- tetragonal Pb$_{6}$CdSe$_{7}$ (space group I4/mmm), under biaxial strain of -1% in the (110) plane: r2SCAN meta-GGA atomic volume 28.2 Å^3/atom